Pt5Se8Te2 (space group P-3m1), S substituting for Se (site 3 of 4), 1 in 24 by HSE06+D3(BJ) → N(E) within ~0.4 eV of EF 0.226 states/eV per atom
hexagonal PdLaP (space group P63/mmc, #194), Ca atom occupying a La lattice site, 1 in 8 by DFT (r2SCAN) (remark: doubtful) → N(E) within ~0.4 eV of EF 0.187 states/eV per atom
K2MgCoH6 (space group P-3), neutral K interstitial, 30-atom cell by DFT (PBEsol) → N(E) within ~0.4 eV of EF 0.280 states/eV per atom, spin polarization near the Fermi level 8.27 %, net spin magnetic moment per cell 1.61 μ_B, maximum local spin moment 0.256 μ_B
monoclinic AuMnSe4 (space group P2/m, #10), Br atom occupying a Se lattice site (next to 2 Au and 1 Mn), 12.5% Br by DFT (r2SCAN) → N(E) within ~0.4 eV of EF 0.402 states/eV per atom, spin polarization near the Fermi level 7.52 %, net spin magnetic moment per cell 4.888 μ_B, maximum local spin moment 3.164 μ_B
orthorhombic AlZr3N (space group Cmcm, #63), Ta atom occupying a Zr lattice site (14-fold site), 1 in 18 by optPBE-vdW → N(E) within ~0.4 eV of EF 0.629 states/eV per atom
Ca3Pd2 (space group R-3), neutral Pd-on-Ca antisite (14-fold site), 30-atom cell by hybrid DFT (HSE06) → N(E) within ~0.4 eV of EF 0.360 states/eV per atom
monoclinic Mo5Si3 (space group C2/c, #15), Li atom occupying a Si lattice site (next to 8 Mo and 2 Si), 1 in 12 by r2SCAN+rVV10 → N(E) within ~0.4 eV of EF 0.576 states/eV per atom
orthorhombic Fe2UCSi (space group Cmcm, #63) by rev-vdW-DF2 → N(E) within ~0.4 eV of EF 1.318 states/eV per atom, spin polarization near the Fermi level 15.78 %, maximum local spin moment 0.747 μ_B
orthorhombic SnRu6Hf5 (space group Immm, #71) by WC → N(E) within ~0.4 eV of EF 0.228 states/eV per atom
orthorhombic VZnScO4 (space group Imma, #74), F atom occupying an O lattice site (next to 2 Sc, 1 V and 1 Zn), 1 in 16 by r2SCAN+D3(BJ)-ATM (remark: doubtful: the cells may differ in a second way, such as a distortion that only some of them made, so their differences needn't come from the stated change) → N(E) within ~0.4 eV of EF 0.190 states/eV per atom
Ti2C (space group I41/amd), V substituting for Ti, 1 in 16 by vdW-DF-cx → N(E) within ~0.4 eV of EF 0.574 states/eV per atom
tetragonal Ni3PtGe2 (space group P4mm, #99) by DFT (r2SCAN) → N(E) within ~0.4 eV of EF 0.270 states/eV per atom
tetragonal Zn5PdMg2 (space group I4/mmm, #139), Cu atom occupying a Mg lattice site, 1 in 8 by DFT (PBEsol) (remark: doubtful: the k-mesh, or the interpolation on it, may be too coarse) → N(E) within ~0.4 eV of EF 0.278 states/eV per atom
tetragonal CuZrGeAs (space group P4/nmm, #129) by AM05 → N(E) within ~0.4 eV of EF 0.223 states/eV per atom
orthorhombic AgKF3 (space group Pnma, #62) by DFT (LDA) → N(E) within ~0.4 eV of EF 0.281 states/eV per atom
cubic Pd15SiAl16 (space group Fm-3m, #225) by vdW-DF3-opt1 → N(E) within ~0.4 eV of EF 0.299 states/eV per atom
monoclinic GaSc4Te2Se (space group P2/m, #10), neutral missing Te atom (site 1 of 2), 32-atom cell by DFT (PBEsol) → N(E) within ~0.4 eV of EF 0.495 states/eV per atom
Ta5Nb5C2N3 (space group P3m1), Ge substituting for C (site 1 of 2), 16.7% Ge by DFT (PBEsol) → N(E) within ~0.4 eV of EF 0.392 states/eV per atom
rhombohedral Ag2AuCa4 (space group R-3m, #166), Pt atom occupying an Ag lattice site, 1 in 8 by HSE12s → N(E) within ~0.4 eV of EF 0.569 states/eV per atom
tetragonal Rh4CaP3 (space group P4/mmm, #123), Fe atom occupying a Rh lattice site, 1 in 16 by DFT (r2SCAN) → N(E) within ~0.4 eV of EF 0.340 states/eV per atom
orthorhombic Au5Pd2Mg (space group Pbam, #55) by hybrid DFT (HSE06) → N(E) within ~0.4 eV of EF 0.214 states/eV per atom
trigonal Nb2TiK3O9 (space group P-3m1, #164), neutral missing K atom (site 2 of 2), 30-atom cell by HSEsol → N(E) within ~0.4 eV of EF 0.376 states/eV per atom
Ga7AlN6P2 (space group P3m1), neutral Al interstitial, 48-atom cell by HISS → N(E) within ~0.4 eV of EF 0.058 states/eV per atom
orthorhombic Rh2Mo (space group Pnma, #62), Pt atom occupying a Rh lattice site (site 1 of 2), 1 in 16 by DFT (r2SCAN) → N(E) within ~0.4 eV of EF 0.671 states/eV per atom